Formula  System  Functional  Remark  ΔE<sub>rxn</sub> for the ligand-uptake step [eV]
fluorine-passivated α-Al<sub>2</sub>O<sub>3</sub>(0001) with 10.2 fluorine atoms per nm²  reaction Al(hfac)* + F* + Hhfac(g) → Al(hfac)2* + HF(g) at a top Al atom (originally bonded to 3 F and 3 O), rebuilt surface geometry, in-plane cell area 1.37 nm²  r2SCAN+rVV10  not checked against measurements; a state may be metastable; the starting site has a lower form; the surface has many rebuilt forms, and lower ones may exist  -0.03